DFT results

Ga₂RbCsS₄ (space group #5); WC (remark: doubtful: it includes the strain energy of another functional's geometry); energy of mixing from CsGaS2 and RbGaS2 in the C2/c structure: 2.731 meV/atom